First-principles data

DFT (PBE) predicts that RhCo6Ni5 (P3m1) (+0.8% uniaxial strain along [0001]) has an average transverse strain of -0.183 %. DFT (PBEsol) predicts that tetragonal Mo4VSi10 (I4/mmm) (-0.8% uniaxial strain along [001]) has an average transverse strain of 0.151 %. PBE+D3(BJ) predicts that trigonal PtSnSe4 (P-3m1) (+0.5% uniaxial strain along [11-20]) has an average transverse strain of -0.228 %. DFT (PBE) gives rhombohedral GaScIn2O6 (R3) (-2.4% uniaxial strain along [11-20]) an average transverse strain of 0.854 %. DFT (PBE) gives Sn3Ge3As8 (R3) (-1% uniaxial strain along [0001]) an average transverse strain of 0.270 %. DFT-LDA predicts that 24R-SiC (R3m) (-0.75% uniaxial strain along [0001]) has an average transverse strain of 0.074 %. DFT (PBEsol) gives rhombohedral ordered Ge0.2Si0.8 (R3m) (+3% uniaxial strain along [11-20]) an average transverse strain of -0.652 %. rVV10 gives LuSnPBr (R3m) (-1.5% uniaxial strain along [0001]) an average transverse strain of 0.275 %. PBE+D3(BJ) predicts that TiMoS4 (P-6m2) (+0.75% uniaxial strain along [1-100]) has an average transverse strain of -0.167 %. DFT (PBEsol) gives PbSb2O6-type SrSb2O6 (-3% uniaxial strain along [0001]) an average transverse strain of 0.503 %. DFT (PBEsol) predicts that MnZnTe2 (R-3m) (+1.6% uniaxial strain along [0001]) has an average transverse strain of -0.665 %. DFT (PBE) gives hexagonal TiCsBr3 (P63/mmc) (+3% uniaxial strain along [1-100]) an average transverse strain of -0.647 %. DFT (PBEsol) predicts that trigonal Zn2Hg2SeSTe2 (P3m1) (-3% uniaxial strain along [0001]) has an average transverse strain of 0.896 %. DFT (PBEsol) gives trigonal In6As3SbP2 (P31m) (-3% uniaxial strain along [0001]) an average transverse strain of 0.748 %. r2SCAN meta-GGA predicts that tetragonal CdSnSe2 (P4/mmm) (+1.2% uniaxial strain along [001]) has an average transverse strain of -0.205 %. DFT (PBE) gives trigonal BeHgCdTe3 (P3m1) (+0.75% uniaxial strain along [1-100]) an average transverse strain of -0.230 %. DFT (PBEsol) predicts that hexagonal PbCdSc4 (P-6m2) (+3% uniaxial strain along [1-100]) has an average transverse strain of -0.976 %. DFT-LDA gives tetragonal Ni6FeMn (P4/mmm) (+2% uniaxial strain along [001]) an average transverse strain of -0.687 %. r2SCAN meta-GGA predicts that HfTiB4 (P6/mmm) (+1.2% uniaxial strain along [0001]) has an average transverse strain of -0.194 %. DFT (PBE) predicts that tetragonal GaYN2 (P-4m2) (+0.75% uniaxial strain along [001]) has an average transverse strain of -0.296 %. DFT (PBE) predicts that LaAlO3 (I4/mcm) (+1% uniaxial strain along [001]) has an average transverse strain of -0.285 %. DFT (PBEsol) gives rhombohedral Al2YLaO6 (R32) (+1.2% uniaxial strain along [0001]) an average transverse strain of -0.223 %. PBE+D3(BJ) predicts that W3MoS6Se2 (P3m1) (+1.5% uniaxial strain along [11-20]) has an average transverse strain of -0.256 %. DFT (PBE) gives rhombohedral TiPbSb2 (R3m) (-3.6% uniaxial strain along [0001]) an average transverse strain of 1.233 %. rev-vdW-DF2 gives NbWSe2Te2 (P3m1) (+2.4% uniaxial strain along [1-100]) an average transverse strain of -0.503 %. DFT (PBEsol) predicts that rhombohedral GeSb2Te4 (R-3m) (+2% uniaxial strain along [1-100]) has an average transverse strain of -0.791 %. DFT (PBE) predicts that tetragonal Nb4HfN5 (I4/mmm) (-0.75% uniaxial strain along [001]) has an average transverse strain of 0.112 %. DFT (PBE) gives W6PdZn (P4/mmm) (-1.6% uniaxial strain along [110]) an average transverse strain of 0.645 %. PBE+D3(BJ) gives trigonal ordered WS0.25Se1.75 (P3m1) (-3% uniaxial strain along [11-20]) an average transverse strain of 0.478 %. DFT (PBE) predicts that tetragonal InAu (P4/mmm) (+3% uniaxial strain along [001]) has an average transverse strain of -0.922 %. DFT (PBE) predicts that MgCd3Zn2S6 (P3m1) (-1.5% uniaxial strain along [1-100]) has an average transverse strain of 0.474 %. DFT (PBEsol) predicts that HfTiNbN3 (I4mm) (+0.5% uniaxial strain along [110]) has an average transverse strain of -0.089 %.